Simulation summary

We ran HSE06 on a Ge–Be defect pair (GeSi–BeSi) in 4H-SiC (4H polytype, charge -1, spin 1/2, on the hexagonal site of Si and the hexagonal site of Si, about C1 symmetry, nucleus: C with 3 Si at 1.85 to 1.86 Å, with the most spin) and found that its smallest-magnitude principal value of the ¹³C hyperfine tensor is 23.0 MHz, its ¹³C hyperfine principal value A2 (intermediate in magnitude) is 23.0 MHz, its ¹³C hyperfine principal value Azz (largest in magnitude) is 175 MHz and its core polarisation term of the ¹³C isotropic HFCC is -57.9 MHz.
When a Si–Mg defect pair (SiC–MgC) in C (space group Fd-3m, no. 227) (charge -1, spin 1/2, about Cs symmetry, nucleus: C with 2 C at 1.44 to 1.45 Å, 1 Mg at 1.80 Å and 1 Si at 1.94 Å, with the most spin) is calculated with HSE06, the smallest-magnitude principal value of the ¹³C hyperfine tensor is 60.2 MHz, the ¹³C hyperfine principal value A2 (intermediate in magnitude) is 61.5 MHz, the ¹³C hyperfine principal value Azz (largest in magnitude) is 222 MHz and the core polarisation term of the ¹³C isotropic HFCC is -63.0 MHz.